Simulation summary

r²SCAN+rVV10 predicts that Be-doped rock-salt CaO (2 Be replacing Ca in 16 formula units) (one quasi-random cell, stress-free) (remark: not checked against measurements) has an energy with respect to 0.875 rock-salt CaO + 0.125 wurtzite BeO of 217.5 meV per formula unit.